compound & functional & remark & Schottky barrier to the valence band [eV] \\
\hline
BaSn/a-ZrO2 gate stack & r2SCAN with HSE06 band edges & a learned potential made the glass; doubtful & 4.305 \\